DFT results

Crystal	Space group	System	Method	Remark	Result
GaPtNiRu	F-43m	-	r2SCAN	-	density of states within about 0.2 eV of the Fermi level 1.454 states/eV per atom; mean Fermi velocity 1.606 10⁵ m/s
C4H9N5	C2/c	-	r2SCAN	-	theoretical band gap 5.7 eV
BaTlO6I	P312	-	PBEsol	-	lowest optical phonon at the zone centre (negative if imaginary) 61.98 cm⁻¹
ScBaTe2F	P4/mmm	-	PBEsol	-	volume 27 Å³/atom
ZrHfCa3O7	I4mm	with the lattice vectors of Ca3HfTiO7	GW (G0W0@HSE06)	-	theoretical band gap 5.6 eV
Co7Fe	Pmmm	-	GAM	-	magnetic moment 1.9 μB/atom
ZrCdN2	P3m1	-	PBEsol	-	bulk modulus 176 GPa
Al4InP4N	Imm2	-	SOGGA11	-	bulk modulus 96 GPa
AuAg3Sb4Te4	P1	P1 configuration	r2SCAN	doubtful: it includes the strain energy of another functional's geometry	energy relative to the Cm order -1.103 meV/atom
Au5Si	C2/m	-	r2SCAN	-	formation energy 0.1 eV/atom
Ga12Ti	Im-3	-	PBEsol	-	density of states within about 0.4 eV of the Fermi level 0.474 states/eV per atom
FeBa3Sb2O6	P-3m1	-	SCAN	-	density of states within about 0.4 eV of the Fermi level 0.438 states/eV per atom; spin polarisation near the Fermi level -56.00 %; largest spin moment on one atom 3.818 μB
BiY4S3	I4/mmm	-	HSEsol	-	lowest optical phonon at the zone centre (negative if imaginary) 56.73 cm⁻¹
LaBaO	P4/nmm	-	HSE06	-	theoretical band gap 0.0 eV
Hf4C3O	R-3m	-	PBEsol	-	density of states within about 0.2 eV of the Fermi level 0.272 states/eV per atom
TaK2Br6	Fm-3m	under uniaxial strain of +2.4% in the [110] direction, other dimensions fixed	MACE-MPA-0 (machine-learned potential)	-	energy relative to the unstrained cell 0.790 meV/atom; uniaxial stress, positive in tension 0.292 GPa